1. MnCoSe2 (P-4m2, #115): rVV10 (remark: doubtful) C12 26.63 GPa, C13 16.67 GPa, C33 36.57 GPa, C44 11.03 GPa, maximum local spin moment 2.601 Bohr magnetons, Poisson's ratio (Voigt–Reuss–Hill average) 0.255
2. ZnGa2Se2 (R-3m, #166): LDA (remark: doubtful: the gap is so narrow that the bands may be inverted) electron effective mass m* 0.21 m₀
3. Rb2CsIrO6 (Fm-3m, #225): mBJ theoretical energy gap 1.2 eV
4. SrMgBiH (P4/nmm, #129): SevenNet-l3i5 (machine-learned potential) compression modulus 27 GPa
5. wurtzite beryllium telluride (P6_3mc, #186): Hartree-Fock (remark: doubtful: it includes the strain energy of another functional's geometry) energy difference ΔE with respect to the zincblende phase 23.23 meV/atom
6. V4NiGaC2 (P-6m2, #187): HSE06 compression modulus 220 GPa
7. Ag3Cl2At (Imm2, #44): r2SCAN+SOC electron effective mass m* 0.20 m₀
8. Ta2Ag (P4/nmm): PBEsol min. optical phonon freq. at Γ (imag. as negative) 80.59 cm⁻¹